Calculated properties

formula; case; functional; remark; calculated band gap of the slab (before the kick) [eV]
initially bare amorphous InGaZnO4, then modified (O replaced by 2 Br: 3.4 per nm²); recoil ejection of InBr from the surface, kick along the outward normal to the group InBr as a whole, which has 3 In-O and 2 In-Br bonds to the surface and whose In lies 1.86 Å below the highest atom, 1.16 nm² cell at 0 K; DFT (r2SCAN); "a learned potential made the glass; on a coarse k-mesh that may miss the band edges"; 1.88